Simulation summary

## third transition state in the aqueous cleavage of the Si-N bond of Si(NH2)3-NH2 (a cluster model of silicon nitride) by two HF, 3 further explicit waters, etchant at 1 mol/L, its parts already together, associative path; at this point: Si-N breaks
B3LYP-D4/C-PCM results
interatomic distance r(Si-N) for the bond to the departing group: 3.053 Å
magnitude of the imaginary vibrational frequency: 97 1/cm